Computed values

FePt₂Ni in P4/mmm was studied in DFT-PBEsol, where its density of states within about 0.2 eV of the Fermi level equals 0.862 states/eV per atom, its spin polarisation near the Fermi level equals -51.72 % and its largest spin moment on one atom equals 3.146 μB.
SnSi₃O₈ in Cmmm was studied in DFT-PBEsol (remark: doubtful: it includes the strain energy of another functional's geometry), where its energy relative to the Immm order equals -13.76 meV/atom.